Calculated properties

Cs3F9Hg2Sr (P-3m1, No. 164) by HSE06 hybrid DFT -> calculated minimum direct band gap 4.00 eV, calculated fundamental gap including spin–orbit effects 3.88 eV, calculated min. direct gap (incl. SOC) 3.88 eV
AcAgOSe (P4/nmm, No. 129) by r2SCAN shifted to the HSE06 gap -> calculated offset of the absorption onset above the band gap 0.05 eV, optical absorption edge at 10 μm⁻¹ (direct transitions only) 3.49 eV, direct absorption coefficient at 589 nm 1.8 per μm, photovoltaic efficiency limit of a 0.5 μm film from direct optical transitions 21.4 %
Ir3Mg2Sn2 (R-3m, No. 166) by r2SCAN meta-GGA -> shear modulus G 62.2 GPa, Young's modulus 163 GPa, Poisson coefficient 0.31, mass per unit volume 11.6 g/cc, bulk modulus under hydrostatic loading 137 GPa, Ranganathan–Ostoja-Starzewski anisotropy index 0.59
MnRh2Pt (P4/mmm) by r2SCAN meta-GGA -> imaginary part of the dielectric constant due to interband transitions at 3 eV 18, imaginary part of the dielectric constant due to interband transitions at 5 eV 5.3
plutonium monobismuthide (PuBi) (Fm-3m, No. 225) by r2SCAN+rVV10 -> imaginary part of the dielectric constant due to interband transitions at 0.5 eV 23, imaginary part of the dielectric constant due to interband transitions at 0.75 eV 18, imaginary part of the dielectric constant due to interband transitions at 1 eV 14, imaginary part of the dielectric constant due to interband transitions at 1.25 eV 15, imaginary part of the dielectric constant due to interband transitions at 1.5 eV 14, imaginary part of the dielectric constant due to interband transitions at 2 eV 13
Cu4MgPd15 (P4/mmm, No. 123) by r2SCAN meta-GGA -> plasma frequency 5.14 eV, RMS Fermi velocity 3.66 ×10⁵ m/s, electrical resistivity times electron MFP 8.31 ×10⁻¹⁶ Ω m², ω_p,min 4.82 eV, largest principal plasma frequency 5.29 eV, figure of merit ρλ along the optimal transport axis 8.00 ×10⁻¹⁶ Ω m²
C4H10DyN3O12 (P-1, No. 2) by r2SCAN+rVV10 -> shear modulus G 10.2 GPa, Young's modulus 27.0 GPa, Poisson coefficient 0.32, mass per unit volume 2.68 g/cc, bulk modulus under hydrostatic loading 22.3 GPa, Ranganathan–Ostoja-Starzewski anisotropy index 1.1
GaHfRuSc (P4mm, No. 99) by r2SCAN meta-GGA -> electronic density of states N(E_F) with SO coupling 0.29 per eV per atom
Cl2Ni3O10Se4 (C2/m, No. 12) by r2SCAN+U -> fully spin-polarised energy range at the top of the valence band 0.16 eV, onset of opposite-spin states above the bottom of the conduction band 0.09 eV
AgCl6SbTl2 (P21/c, No. 14) by r2SCAN+rVV10 -> formation energy relative to the convex hull 11 meV atom⁻¹, cohesive energy E_c 2.92 eV per atom, mass per unit volume 5.12 g/cc, ΔE_f with SOC -1.025 eV per atom
La3PtGe3 (C2/m) by r2SCAN meta-GGA -> plasma frequency 1.44 eV, RMS Fermi velocity 2.44 ×10⁵ m/s, electrical resistivity times electron MFP 65.7 ×10⁻¹⁶ Ω m², ω_p,min 1.21 eV, largest principal plasma frequency 1.57 eV, figure of merit ρλ along the optimal transport axis 56.8 ×10⁻¹⁶ Ω m²
Cl8MnPuTl2 (P2/m, No. 10) by r2SCAN+U+rVV10 -> m_h* along b 1.5 m_e, hole band mass in a direction inclined at 13° to [100] 1.9 m_e, m_h* (13° from c*) 9.9 m_e
Mg2Cr3TiS8 (R-3m) by r2SCAN meta-GGA -> bulk modulus K 87 GPa
silver manganese phosphate (AgMnPO4) (P-1, No. 2) by r2SCAN+U -> conduction-band effective mass at 17° to the b direction 0.44 m_e, electron effective mass along a direction 17° from the reciprocal axis c* 0.60 m_e, effective electron mass at 12° to the a direction 0.63 m_e
CN3S4Sc8 (R-3m, No. 166) by r2SCAN meta-GGA -> bulk modulus K 143 GPa
AuGe4La2Ni3 (P-4m2, No. 115) by r2SCAN meta-GGA -> first-neighbor distance r(Ni–Ge) 2.39 Å, first-neighbor distance r(Au–Ge) 2.56 Å, first-neighbor distance r(La–Ge) 3.21 Å
F6GeRb2V (Fm-3m, No. 225) by HSE06 hybrid DFT -> calculated VBM–CBM gap 3.54 eV
Br8Ca2NpRb (P2/m, No. 10) by r2SCAN+rVV10 -> energy offset ΔE to the next same-spin valence band 0.04 eV
Cl7Cs3Rh (P4/mbm, No. 127) by r2SCAN+rVV10 -> heat of formation -1.68 eV per atom
EuKO2 (P63/mmc, No. 194) by r2SCAN meta-GGA -> VB effective density of states at 300 K 2e+20 per cm³, energy offset ΔE to the next same-spin valence band 0.00 eV, magnitude of the VBM offset between spin channels 1.43 eV
CrFe2O5 (Cmcm, No. 63) by r2SCAN+U -> formation energy relative to the convex hull 82 meV atom⁻¹, mass per unit volume 4.55 g/cc
CoO12P4 (P-1, No. 2) by r2SCAN+U -> formation energy relative to the convex hull 76 meV atom⁻¹, mass per unit volume 2.99 g/cc
KBa2P5 (Cmc21) by r2SCAN+rVV10 -> electron effective mass along a 0.41 m_e, electron effective mass m_e* along the b direction 1.0 m_e, electron m* (∥ c) 1.3 m_e
Pd3Sc4Zn2 (C2/m, No. 12) by r2SCAN meta-GGA -> elastic constant C46 -0.8 GPa